DFT results

ωB97M-V//ωB97X-D3(BJ) predicts that gaseous SiMe2(O2CH) (name: (formato)dimethylsilicon) (remark: not checked against measurements) has an electron affinity (adiabatic, anion rearranged) of 1.48 eV.

r²SCAN on r²SCAN+rVV10 geometries predicts that a Cl atom (bonded to Zr, and to Si of the surface; one of 3 alike) of intact adsorbed ZrCl4 on clean (0001) surface of β-Si3N4 (surface coverage 0.67 nm⁻²) (remark: the surface is metastable, as it has a lower form) has a ground-state partial charge on Cl from Bader analysis of -0.73 e, a Bader charge on Cl in the core-hole state, including the charge of the hole of -0.02 e and a change in adsorbate Bader electron population from the ground state to the core-hole state (overestimates electron transfer) of 0.26.

HSE06-D3(BJ)//r²SCAN+rVV10 gives the reaction Hf* + F* + CH3COOH(g) → Hf(CH3COO)* + HF(g) at a top Hf atom (originally bonded to already come out onto the surface, 6.3 Å from its site, and has 6 F) on fluorinated monoclinic HfO2(-111), with 18.3 F per nm² (in a rebuilt form of the surface, 1.31 nm² cell) (remark: not checked against measurements; a state may be metastable; the surface has many rebuilt forms, and lower ones may exist; the surface is metastable, as it has a lower form) a reaction energy of the ligand's uptake of -0.33 eV.

r²SCAN-D4//ωB97X-D3(BJ) predicts that the ionizing collision of an electron with a free SiCl2Br molecule producing SiCl2 + Br⁺ + 2e (remark: not checked against measurements) has a thermochemical threshold at 0 K of 14.29 eV.

r²SCAN+rVV10 predicts that a surface O atom (bonded to Si, and to C of the adsorbate; 2.2 Å below the adsorbate-free surface's top heavy atom) beside reacted benzaldehyde (inserted into a surface Si-O bond) on non-crystalline SiO2 carrying 4.1 OH per nm² of surface (surface coverage 0.69 nm⁻²) (remark: one small patch, and a learned potential made the glass; the surface is metastable, as it has a lower form; other products may be lower) has a r(O-Si) of 1.63 Å and a bond length between surface O and adsorbate C of 1.40 Å.

ωB97M-V/SMD//B3LYP-D4 predicts that the cleavage of the Si–O bond in SiH3-OH by aqueous HF (explicit solvation by 3 further H2O, 1 mol dm⁻³ etchant, by an associative mechanism) (remark: this method missed its lab check) has a gas-phase electronic energy term in the Gibbs free energy barrier ΔG‡ at 25 °C of 72.2 kJ/mol, a continuum solvation contribution to ΔG‡ at 25 °C of -71.1 kJ/mol, a vibrational zero-point term in the activation Gibbs energy at T = 25 °C of 9.4 kJ/mol, a thermal enthalpy part of the Gibbs energy barrier at 25 °C of -1.8 kJ/mol and a −TΔS‡ at 25 °C of 45.8 kJ/mol.

rev-vdW-DF2 predicts that the bond scission of adsorbed CH3C(CH2)CH3 that gives CH3C(CH)CH3* and H* on iridium (111) has a dTS(C-H), breaking bond of 1.49 Å, an imaginary frequency of the transition state (magnitude, rigid slab) of 694 cm-1, a net Bader charge on the adsorbate in the activated complex of -0.13 e and a ΔZPE‡ (forward) of -0.14 eV.

r²SCAN+rVV10 predicts that Ga-substituted wurtzite AlN (83.3% cation-site substitution) (stress-free, Ga40Al8N48 SQS supercell, one configuration) has an average Bader charge of Ga of 1.67 e, an average Bader charge of Al of 2.50 e and an average Bader charge of N of -1.80 e.

In the lab, SiC (4H, P63mc) shows a defect level above the valence band of 267 meV (single crystal, for Ga, acceptor, cubic and hexagonal sites alike, photoluminescence) and a defect level above the valence band of 267 meV (for Ga, acceptor, cubic site, photoluminescence). DD-RSH-CAM gives Ga at the C position (Ga_C) in 4H-SiC (Wyckoff 2b site, 4-fold coordinated by Si, mean neighbour distance 1.88 Å) (remark: this method missed its lab check) a (+/2+) double donor level above the valence band of 0.78 eV, a (+/2+) double donor level below the conduction band of 2.56 eV, a (0/+) donor level above the valence band of 1.38 eV, a (0/+) donor level below the conduction band of 1.96 eV, a (-/0) acceptor level above the valence band of 1.83 eV and a (-/0) acceptor level below the conduction band of 1.50 eV.

one-shot HSE06 on r²SCAN+rVV10 orbitals and geometries gives a slab model of the orthorhombic Pca21 ZrO2 (001) surface (free-standing, 6 cation layers) (polar axis c, with 2 × (O added as a peroxide) on each face per 27 Å² cell, faces named by its polarization as cut) (remark: not checked against measurements; the film left that phase as it relaxed, and what it became depends on the search; rough, as the bare film leaves this phase) a peroxide formation energy per added O, referenced to the clean slab and O2 (negative = exothermic) of 0.280 eV.

B2GP-PLYP-D3(BJ)//ωB97X-D3(BJ) gives the gas-phase dissociation Pt(MeCp)Me2 → Pt(MeCp)Me + CH3 (remark: not checked against measurements; a ground state's spin is unsure) a 0 K bond dissociation energy of 2.44 eV.

optB88-vdW//rev-vdW-DF2 predicts that the dissociation step *Co(CO)3(NO) → *Co(CO)3 + *NO on the (0001) facet of Co (remark: the same calculation in rev-vdW-DF2 missed its lab check; a ligand is bound by another atom than usual; it probably has a faster way to split) has a forward barrier Ea,fwd, referenced to the adsorbed reactant of 0.23 eV.

harmonic transition-state theory on rev-vdW-DF2 gives the reaction MoO(CH3)Cl2* → MoOCl2* + CH3* on Mo(110) (remark: this method missed its lab check on barriers; the barrier may be far too high, as the path may not begin at the reactant's lowest pose; further bonds break past the saddle) a log10(k_rev/s⁻¹) at 300 °C, per site at unit coverages of 5.8.

transition-state theory on rev-vdW-DF2//r²SCAN+rVV10 predicts that the reaction [C4H10O3P]H* + HfCl4 → [C4H10O3P]HfCl3* + HCl at a full inhibitor layer of butylphosphonic acid (bound by BuPO3H2 → PC4H10O3* + ½ H2; 5.7 per nm²) on clean Ru(0001) (at a gas pressure of 10 Pa, in a 1.57 nm² simulation cell) (remark: not checked against measurements; a higher saddle may lie on the way; an unconfirmed saddle; the reference layer relaxed to a lower form; with estimated vibrations) has an Arrhenius activation energy at 250 °C, relative to the adsorbed state of 1.40 eV, a log10 of the rate constant from the adsorbed state in s⁻¹ at 250 °C of -1.5 and a decadic logarithm of the reaction probability per incident molecule at 250 °C of -17.5.

rev-vdW-DF2 with HSE06 band edges predicts that In at the Ge position (In_Ge) in alpha-GeTe (μi = μi(pure element) for every species) (remark: not checked against measurements) has a formation energy ΔEf with the Fermi level at the center of the bandgap of -0.17 eV and a favored charge state for the Fermi level at the gap center of -1 e.

CCSD(T)//PBE0-D3(BJ) gives the gas-phase reaction Si(nBu)F3 → SiF3 + nBu a BDE_298 of 412.3 kJ/mol.

harmonic transition-state theory on RPBE//rev-vdW-DF2 gives the dissociation step *Al(CH3)2Cl → *Al(CH3)Cl + *CH3 on the (111) facet of Ni (remark: it probably has a faster way to split) a log10(k_rev/s⁻¹) at 300 °C, per site at unit coverages of 7.9 and a log10 of the reaction probability per incident gas molecule at 300 °C of -4.0.

a mean-field microkinetic model on optB88-vdW//rev-vdW-DF2 (worse than guessing on published processes) gives thermal ALD of PtSi on Si-terminated PtSi(011) (axes b < a < c) from Pt(acac)2, then SiH4, then H2 (doses: 10 Pa for 2 s then 100 Pa for 10 s then 100 Pa for 10 s, with 5 s purges, acac: acetylacetonate) (remark: this model missed its lab check; the model has no sink for the precursor's carbon, so any that stays limits growth; saturation is unsure, as dense layers rebuild the surface; no growth of PtSi, with solid SiO2 favoured; that may be false, as this functional puts deposition too far uphill) a net Pt atom uptake per ALD cycle at 100 °C of 0.00 atoms/nm², a net Si atom uptake per ALD cycle at 100 °C of 0.00 atoms/nm², a net Pt atom uptake per ALD cycle at 200 °C of 0.00 atoms/nm², a net Si atom uptake per ALD cycle at 200 °C of 0.00 atoms/nm², a net Pt atom uptake per ALD cycle at 300 °C of 0.00 atoms/nm² and a net Si atom uptake per ALD cycle at 300 °C of 0.00 atoms/nm².

PBEsol predicts that lanthanum- and germanium-doped Pca2_1 Hf0.5Zr0.5O2 with the two dopants on 12.5% and 6.25% of the cation sites respectively and 3.12% of the O sites vacant for charge compensation (stress-free, Hf13Zr13La4Ge2O62 SQS supercell, one configuration) (remark: not checked against measurements) has a B_VRH of 178 GPa and a Hill-averaged shear modulus of 71 GPa.

r²SCAN + one-dimensional multiphonon theory with HSE06 coupling predicts that interstitial Ru in wurtzite GaN (P63mc) (net spin 1 μB at charge +1 and 0 μB at charge 0, in a metastable form at charge 0) (remark: one charge is never the lowest (negative U); one charge would lose its carrier to a band; other routes probably dominate; such values missed their lab check badly, and real capture can be far faster) has a direct nonradiative multiphonon electron capture cross section at T = 300 K, initial charge state +1 of 2.6e-20 cm².

LDA gives wurtzite ZnO with Ca on 16.7% of the cation sites (stress-free, one quasi-random Zn40Ca8O48 cell, single domain) (remark: the same calculation in r2SCAN+rVV10 missed its lab check) a piezoelectric modulus d33 of 23.9 pm/V, a piezoelectric modulus d31 of -10.7 pm/V, a piezoelectric modulus d15 of -13.6 pm/V and a d33,f of a substrate-clamped film along the c axis of 9.35 pm/V.

r²SCAN-D4//ωB97X-D3(BJ) gives the gas-phase dissociative ionization e⁻ + Ru(MeCp)H → RuH⁺ + MeCp + 2 e⁻ (remark: not checked against measurements; a ground state's spin is unsure) a thermochemical threshold at 0 K of 11.98 eV.

rev-vdW-DF2 gives CH3CH2CHC adsorbed on Si-terminated CoSi2(111) (remark: this method missed its lab check) a formation energy with CH4(g) and H2(g) as reference states of 3.75 eV.

HSE06 on r²SCAN geometries gives an O atom (bonded to 2 In and 1 Ga; 2.77 Å from the defect) at an O vacancy holding two H (charge 0; as two H on metals; the missing O was bonded to 4 In; nearest metals In at 2.2 Å, In at 2.2 Å, In at 2.2 Å, In at 2.3 Å and In at 3.7 Å) in amorphous indium gallium zinc oxide with an atomic ratio of In:Ga:Zn = 4:1:1 (remark: such values missed their lab check; a learned potential made the glass; includes a lasting rearrangement of the glass) an electric quadrupole coupling constant C_Q of the O-17 nucleus of 6.42 MHz.